Calculated properties

compound	space group	system	theory	result
La2Y4Sn3O2	I4/mmm	neutral Y-on-Sn antisite defect (9-fold site), 33-atom supercell, elemental reference states	r²SCAN	formation energy 3.91 eV
Mg6AuGa	-	thin (100)-oriented layer, approximately 7 Å in thickness, {110}-oriented in the parent tetragonal frame, lithium in place of the outermost magnesium	GGA-PBEsol	avg. NN distance r_NN 2.758 Å; z_max − z_min of the atomic positions 4.815 Å; nearest-neighbour separation between a substitutional atom and the host film 2.664 Å